Calculated properties

* Mg2CdS3 in Fdd2: r2SCAN+rVV10 shear modulus 19 GPa, Young's modulus 52 GPa